DFT results

amorphous SiO2 with 4.1×10¹⁴ OH/cm², Mo(CO)6 adsorbed on a full inhibitor layer of (dimethylamino)trimethylsilane (bound by SiMe3(NMe2) + H* → SiC3H9* + C2H7N; 2.8 per nm²), 1.45 nm² of surface per supercell; transition-state theory on HSE06-D3(BJ)//r²SCAN+rVV10 (remark: not checked against measurements; one patch of a glass that a learned potential made; the slab has a lower form; with estimated vibrations); Arrhenius activation energy of molecular desorption at 250 °C: 0.51 eV; 150 °C rate constant for desorption as the intact molecule, as log10(k/s⁻¹): 10.4; 250 °C rate constant for desorption as the intact molecule, as log10(k/s⁻¹): 11.5; 350 °C rate constant for desorption as the intact molecule, as log10(k/s⁻¹): 12.3